## Y2MnPt3Ge4 [No. 115]
r²SCAN results
average atomic basin volume of yttrium from Bader analysis: 15.5 Å3
average atomic basin volume of manganese from Bader analysis: 12.8 Å3
average atomic basin volume of platinum from Bader analysis: 23.9 Å3
average atomic basin volume of germanium from Bader analysis: 16.9 Å3

## Zn5Ga2Al4 [C2/m]
r²SCAN results
ε_2 at 3 eV excluding the intraband (Drude) term: 11
ε_2 at 5 eV excluding the intraband (Drude) term: 2.1

## NaPbAcCl6 [P42nm]
r²SCAN+rVV10 results
Pb 6s PDOS per atom integrated over occupied states: 2.0
VBM-referenced center of mass of the occupied Pb 6s partial DOS: -5.51 eV
Pb 6p PDOS per atom integrated over occupied states: 1.2
Ac 6d PDOS per atom integrated over occupied states: 1.5
Ac 5f PDOS per atom integrated over occupied states: 0.4
VBM-referenced center of mass of the occupied Ac 5f partial DOS: -1.34 eV

## Fe2Pd3Pt [No. 63]
r²SCAN results
product of resistivity and electron mean free path along the least favourable axis: 16.8 ×10⁻¹⁶ Ω m²
transport spin polarisation: 57 %

## Rb3NdTb2S6 [No. 12]
r²SCAN+rVV10 results
remark: 4f levels left out
calculated direct band gap: 2.89 eV

## Cu3O3F [No. 2]
r²SCAN results
electron effective mass along a direction 25° from [1−10]: 1.3 mₑ
electron effective mass along a direction 16° from [10−1]: 2.2 mₑ
electron effective mass along a direction 7° from [110]: 2.9 mₑ

## Ca3Pt7Al2 [R-3m]
r²SCAN results
plasma energy: 2.98 eV
root-mean-square Fermi velocity: 4.07 ×10⁵ m/s
resistivity–mean free path product (ρλ): 24.5 ×10⁻¹⁶ Ω m²
plasma frequency along the direction where it is lowest: 2.80 eV
largest principal value of ω_p: 3.30 eV
resistivity–mean free path product along the best axis: 20.1 ×10⁻¹⁶ Ω m²

## CoZn15 [No. 187]
r²SCAN results
magnetic moment: 0.06 μB/atom

## YBi2O4F [No. 123]
r²SCAN results
convex hull distance ΔE_hull: 30 meV atom⁻¹
E_coh: 4.97 eV atom⁻¹
density: 7.94 g/cm^3
formation enthalpy with spin-orbit coupling: -2.242 eV atom⁻¹

## Ni7PdPt3 [No. 1]
r²SCAN results
NN Ni–Pt separation: 2.53 Å
smallest nickel–nickel separation d_min: 2.54 Å
NN Ni–Pd separation: 2.56 Å

## LiV3Co4Sb4 [No. 121]
r²SCAN results
volume per atom: 15.9 Å^3/atom

## MgV2O4 [No. 1]
r²SCAN+U results
effective mass of electrons: 18.00 mₑ

## Tl3Tm3NpS8 [No. 166]
r²SCAN+rVV10 results
energy separation to the next valence band of the same spin: 0.25 eV

## Cs2RhNp2Se6 [P-1]
r²SCAN+rVV10 results
magnetic moment: 0.64 μB/atom

## Zn2Ta2O7 [No. 15]
r²SCAN results
average atomic basin volume of zinc from Bader analysis: 10.0 Å3
average atomic basin volume of tantalum from Bader analysis: 10.6 Å3
average atomic basin volume of oxygen from Bader analysis: 15.3 Å3

## HfVAu4 [No. 123]
r²SCAN results
formation energy: -0.38 eV atom⁻¹

## Bi3Se2S2 [C2/m]
r²SCAN+rVV10 results
average atomic basin volume of bismuth from Bader analysis: 24.8 Å3
average atomic basin volume of selenium from Bader analysis: 33.4 Å3
average atomic basin volume of sulfur from Bader analysis: 31.4 Å3

## ordered BaSe0.5S0.5 [No. 59]
r²SCAN+rVV10 results
volume per atom: 34.3 Å^3/atom

## BiInSeS2 [P21/m]
r²SCAN+rVV10 results
average atomic basin volume of bismuth from Bader analysis: 22.9 Å3
average atomic basin volume of indium from Bader analysis: 16.0 Å3
average atomic basin volume of selenium from Bader analysis: 30.0 Å3
average atomic basin volume of sulfur from Bader analysis: 30.7 Å3

## GeV2I6 [No. 12]
r²SCAN+U+rVV10 results
V spin moment magnitude (with SOC): 2.71 μB
net spin moment μ_S from a spin-orbit calculation: 6.00 μB per formula unit

## LaMg7Ag5 [No. 44]
r²SCAN results
formation energy: -0.18 eV atom⁻¹

## Na3NiMn3S8 [R-3m]
r²SCAN results
density of states at the Fermi energy: 0.38 per eV per atom

## RbPt2S3 [No. 164]
HSE06 results
calculated bandgap energy: 2.25 eV

## TiTe3 [Cmcm]
HSE06 results
calculated bandgap energy: 0.00 eV